DFT results

Compound  Space group  Theory  Result
KLuCr$_{2}$O$_{8}$  P$\bar{3}$m1, trigonal  DFT-r2SCAN  electrons per atom (filled shells, K 3p) 6.0; band centre from the valence band top (filled shells, K 3p) -10.86 eV; electrons per atom (filled shells, Lu 5d) 1.1; band centre from the valence band top (filled shells, Lu 5d) -2.78 eV; electrons per atom (filled shells, Lu 4f) 14; band centre from the valence band top (filled shells, Lu 4f) -1.49 eV
C6H8CaN2O8S2  P-1  r2SCAN+rVV10  electrons per atom (filled shells, C 2p) 2.2; band centre from the valence band top (filled shells, C 2p) -5.34 eV; electrons per atom (filled shells, O 2p) 4.9; band centre from the valence band top (filled shells, O 2p) -3.42 eV; electrons per atom (filled shells, N 2p) 3.5; band centre from the valence band top (filled shells, N 2p) -3.79 eV
Co$_{2}$Zr$_{3}$B$_{2}$N$_{3}$  I4/mmm, tetragonal  DFT-r2SCAN  electrons per atom (filled shells, Co 3d) 7.8; band centre from the Fermi level (filled shells, Co 3d) -2.26 eV; electrons per atom (filled shells, Zr 4d) 2.5; band centre from the Fermi level (filled shells, Zr 4d) -4.06 eV; electrons per atom (filled shells, B 2p) 2.4; band centre from the Fermi level (filled shells, B 2p) -4.79 eV
MnVO$_{4}$  Pc, monoclinic  r2SCAN+U  electrons per atom (filled shells, Mn 3d) 4.9; band centre from the valence band top (filled shells, Mn 3d) -3.93 eV; electrons per atom (filled shells, V 3d) 2.8; band centre from the valence band top (filled shells, V 3d) -4.55 eV; electrons per atom (filled shells, O 2p) 4.9; band centre from the valence band top (filled shells, O 2p) -3.77 eV
ordered BaMg$_{2.5}$Zn$_{2.5}$  Pmmm, orthorhombic  DFT-r2SCAN  electrons per atom (filled shells, Ba 5p) 6.0; band centre from the Fermi level (filled shells, Ba 5p) -13.70 eV; electrons per atom (filled shells, Zn 3d) 10; band centre from the Fermi level (filled shells, Zn 3d) -7.39 eV
Sr$_{2}$BiZnO$_{5}$  Cmc2$_{1}$, orthorhombic  DFT-r2SCAN  electrons per atom (filled shells, O 2p) 5.2; band centre from the Fermi level (filled shells, O 2p) -3.00 eV
PrNi4Cd  F-43m  DFT-r2SCAN  electrons per atom (filled shells, Pr 5d) 3.0; band centre from the Fermi level (filled shells, Pr 5d) -2.64 eV; electrons per atom (filled shells, Ni 3d) 8.9; band centre from the Fermi level (filled shells, Ni 3d) -1.62 eV; electrons per atom (filled shells, Cd 4d) 9.9; band centre from the Fermi level (filled shells, Cd 4d) -9.10 eV
TaCr$_{2}$  Fd$\bar{3}$m, cubic  DFT-r2SCAN  electrons per atom (filled shells, Ta 5d) 3.9; band centre from the Fermi level (filled shells, Ta 5d) -2.51 eV; electrons per atom (filled shells, Cr 3d) 5.2; band centre from the Fermi level (filled shells, Cr 3d) -2.23 eV
RhZnGa2  Cmcm  DFT-r2SCAN  electrons per atom (filled shells, Rh 4d) 8.5; band centre from the Fermi level (filled shells, Rh 4d) -2.80 eV; electrons per atom (filled shells, Zn 3d) 10; band centre from the Fermi level (filled shells, Zn 3d) -7.38 eV; electrons per atom (filled shells, Ga 4s) 1.1; band centre from the Fermi level (filled shells, Ga 4s) -6.57 eV
Cs$_{3}$Ba$_{2}$PuO$_{6}$  C2/m, monoclinic  r2SCAN+U  electrons per atom (filled shells, Pu 5f) 4.6; band centre from the valence band top (filled shells, Pu 5f) -1.57 eV; electrons per atom (filled shells, O 2p) 5.1; band centre from the valence band top (filled shells, O 2p) -1.78 eV
PdCuAl  Cmcm, orthorhombic  DFT-r2SCAN  electrons per atom (filled shells, Pd 4d) 9.4; band centre from the Fermi level (filled shells, Pd 4d) -3.95 eV; electrons per atom (filled shells, Cu 3d) 9.7; band centre from the Fermi level (filled shells, Cu 3d) -3.16 eV; electrons per atom (filled shells, Al 3p) 2.3; band centre from the Fermi level (filled shells, Al 3p) -4.18 eV
TlYI$_{4}$  C2/m, monoclinic  r2SCAN+rVV10  electrons per atom (filled shells, Tl 6s) 2.0; band centre from the valence band top (filled shells, Tl 6s) -4.13 eV; electrons per atom (filled shells, Tl 6p) 0.9; electrons per atom (filled shells, Y 4d) 1.8; electrons per atom (filled shells, I 5p) 5.3; band centre from the valence band top (filled shells, I 5p) -1.98 eV
Ag2NbV2S6  P-1  DFT-r2SCAN  electrons per atom (filled shells, Ag 4d) 9.8; band centre from the valence band top (filled shells, Ag 4d) -4.24 eV; electrons per atom (filled shells, Nb 4d) 3.8; electrons per atom (filled shells, V 3d) 3.7; band centre from the valence band top (filled shells, V 3d) -2.16 eV; electrons per atom (filled shells, S 3p) 4.7
Rb$_{2}$GeOSe$_{2}$  C2/m, monoclinic  r2SCAN+rVV10  electrons per atom (filled shells, Rb 4p) 6.0; band centre from the valence band top (filled shells, Rb 4p) -10.17 eV; electrons per atom (filled shells, Ge 4s) 1.0; band centre from the valence band top (filled shells, Ge 4s) -8.40 eV; electrons per atom (filled shells, Ge 4p) 1.6; band centre from the valence band top (filled shells, Ge 4p) -4.50 eV
Cs5RbAu6  Immm  DFT-r2SCAN  electrons per atom (filled shells, Cs 5p) 6.0; band centre from the valence band top (filled shells, Cs 5p) -8.75 eV; electrons per atom (filled shells, Rb 4p) 6.0; band centre from the valence band top (filled shells, Rb 4p) -11.31 eV; electrons per atom (filled shells, Au 5d) 9.9; band centre from the valence band top (filled shells, Au 5d) -2.34 eV
beta-NH$_{4}$CH$_{2}$O$_{2}$N  -  r2SCAN+rVV10  electrons per atom (filled shells, N 2p) 4.2; band centre from the valence band top (filled shells, N 2p) -5.78 eV
Heusler Co$_{2}$MnGa  Fm$\bar{3}$m, cubic  DFT-r2SCAN  electrons per atom (filled shells, Ga 4p) 2.7; band centre from the Fermi level (filled shells, Ga 4p) -3.68 eV
Nb$_{3}$VGa$_{2}$C$_{2}$  P3m1, trigonal  DFT-r2SCAN  electrons per atom (filled shells, Nb 4d) 4.1; band centre from the Fermi level (filled shells, Nb 4d) -3.30 eV; electrons per atom (filled shells, V 3d) 3.8; band centre from the Fermi level (filled shells, V 3d) -2.51 eV; electrons per atom (filled shells, Ga 4s) 1.1; band centre from the Fermi level (filled shells, Ga 4s) -6.47 eV
Ta6VAl  Pm-3  DFT-r2SCAN  electrons per atom (filled shells, Ta 5d) 4.1; band centre from the Fermi level (filled shells, Ta 5d) -1.85 eV; electrons per atom (filled shells, V 3d) 3.8; band centre from the Fermi level (filled shells, V 3d) -1.24 eV; electrons per atom (filled shells, Al 3p) 2.5; band centre from the Fermi level (filled shells, Al 3p) -2.86 eV
Fr4CrPo4  I-42m  r2SCAN+rVV10  electrons per atom (filled shells, Cr 3d) 4.8; band centre from the valence band top (filled shells, Cr 3d) -1.78 eV; electrons per atom (filled shells, Po 6p) 4.9; band centre from the valence band top (filled shells, Po 6p) -1.01 eV
Ti$_{4}$SiC$_{2}$  Cmcm, orthorhombic  DFT-r2SCAN  electrons per atom (filled shells, Ti 3d) 2.8; band centre from the Fermi level (filled shells, Ti 3d) -2.30 eV; electrons per atom (filled shells, Si 3p) 3.1; band centre from the Fermi level (filled shells, Si 3p) -2.99 eV; electrons per atom (filled shells, C 2p) 3.4; band centre from the Fermi level (filled shells, C 2p) -3.27 eV
TiMn$_{2}$Pt$_{8}$  C2/m, monoclinic  DFT-r2SCAN  electrons per atom (filled shells, Ti 3d) 2.7; band centre from the Fermi level (filled shells, Ti 3d) -2.90 eV; electrons per atom (filled shells, Mn 3d) 5.5; band centre from the Fermi level (filled shells, Mn 3d) -3.10 eV; electrons per atom (filled shells, Pt 5d) 9.0; band centre from the Fermi level (filled shells, Pt 5d) -3.55 eV
Ti3NbMn  C2/m  DFT-r2SCAN  electrons per atom (filled shells, Ti 3d) 2.9; band centre from the Fermi level (filled shells, Ti 3d) -1.33 eV; electrons per atom (filled shells, Nb 4d) 4.4; band centre from the Fermi level (filled shells, Nb 4d) -1.66 eV; electrons per atom (filled shells, Mn 3d) 5.9; band centre from the Fermi level (filled shells, Mn 3d) -1.91 eV
Rb$_{2}$Ag$_{2}$ZrTeS$_{3}$  P1, triclinic  r2SCAN+rVV10  electrons per atom (filled shells, Rb 4p) 6.0; band centre from the valence band top (filled shells, Rb 4p) -10.98 eV; electrons per atom (filled shells, Ag 4d) 9.8; band centre from the valence band top (filled shells, Ag 4d) -3.59 eV; electrons per atom (filled shells, Zr 4d) 2.9; electrons per atom (filled shells, Te 5s) 1.8